First-principles data

At the r2SCAN level, Ga on Al's site next to Y on Al's site in wurtzite AlN (P63mc) (charge 0, atom: N with 2 Al at 1.86 Å, 1 Ga at 1.93 Å and 1 Y at 2.19 Å, 1.9 Å from the defect) shows a ground-state q_Bader(N) of -2.10 e and a change in N Bader charge relative to the perfect crystal of 0.31 e.